Task: estimate the ωB97M-V//r2SCAN+rVV10 result for the etch step (*O)SiF3 + Cl(g) → *O• + SiClF3(g) (Cl• breaking the last Si-O back bond, from the Si side; once the site has reacted with 1 HF) on non-crystalline SiO2 with 4.1 F atoms per square nanometre (at a site where one Si atom starts bonded to F at 1.56, F at 1.56, F at 1.57, O at 1.60 Å, 1.45 nm² cell) (remark: not checked against measurements; one patch of a glass that a learned potential made; one site of one small amorphous model; the surface is metastable, as it has a lower form).
Answer: desorption energy of the volatile product 0.34 eV